With GGA-PBEsol, we obtain for Mg in fcc Rh (at the Σ3 (112)[1-10] STGB) (boundary loaded with 1.41 solute atoms per nm²) (remark: the same calculation in r2SCAN missed its lab check) an energy change on moving the solute from its most stable bulk Rh site to the most stable segregation site (negative if bound) of -0.23 eV.
Calculations on F diffusion along the coincidence interface of Rh(111) with N-terminated WC-type TaN(0001) (16:13 heterointerface supercell, azimuthal angle 13.9°, misfit strain of 1.5% and 1.5% accommodated in TaN) with GGA-PBEsol (remark: the same calculation in r2SCAN missed its lab check; an idealized interface; some host atoms leave their sites in the lowest form; the defect probably lies lower away from the interface) yield a segregation energy relative to the most stable site in bulk Rh (negative = favourable) of -1.82 eV.
Calculations on diffusion of O in the plane of the coincidence interface of Rh(111) with Si-terminated 3C-SiC(111) (4:3 heterointerface supercell, azimuthal angle 30°, misfit strain of 0.7% and 0.7% accommodated in SiC) with RPBE (remark: the same calculation in r2SCAN missed its lab check; an idealized interface) yield a segregation energy relative to the most stable site in bulk Rh (negative = favourable) of -1.86 eV.
With RPBE, we obtain for Ge diffusion along the Rh(111)/Ti-terminated TiN(111) coincidence interface (16:13 heterointerface supercell, azimuthal angle 13.9°, misfit strain of -0.4% and -0.4% accommodated in TiN) (remark: the same calculation in r2SCAN missed its lab check; an idealized interface; metastable, as the host can rebuild around the defect) a segregation energy relative to the most stable site in bulk Rh (negative = favourable) of -0.10 eV.